First-principles data

amorphous In-Ga-Zn oxide (In:Ga:Zn = 2:1:2), metal with a share of the trapped electrons at an O vacancy (charge 0) | LAK on r2SCAN geometries (remark: such values missed their lab check, which had only other elements; a learned potential made the glass; some sites may ionize in a larger cell) | size of the quadrupole coupling C_Q of ¹¹⁵In (mean over 12 sites where that is In) 209 MHz | size of the quadrupole coupling C_Q of ¹¹⁵In (lowest of 12 sites where that is In) 61 MHz | size of the quadrupole coupling C_Q of ¹¹⁵In (highest of 12 sites where that is In) 374 MHz | scatter (1σ) of the size of the quadrupole coupling C_Q of ¹¹⁵In (over 12 sites where that is In) 105 MHz | size of the quadrupole coupling C_Q of ¹¹⁵In (mean over the 7 sites where it's bonded to 4 O) 200 MHz | size of the quadrupole coupling C_Q of ¹¹⁵In (mean over the 3 sites where it's bonded to 5 O) 144 MHz